First-principles data

cubic trinickel silicide (Pm-3m), ruthenium atom occupying a nickel lattice site, rich limits set by the pure elements or spontaneous vacancies, ignoring other compounds by optB86b-vdW on r2SCAN geometries (remark: not checked against measurements) => solution energy (Ni-rich, Ru from bulk Ru) 0.91 eV, solution energy (Si-rich, Ru from bulk Ru) 0.31 eV